## copper indium gallium oxide (Cu₂InGaO₄) (C2/m, monoclinic)
GGA-PBEsol results
remark: doubtful
static k value: 9.7

## tin zirconium fluoride (SnZrF₆) (R3̄, rhombohedral)
GGA-PBEsol results
static k value: 13.8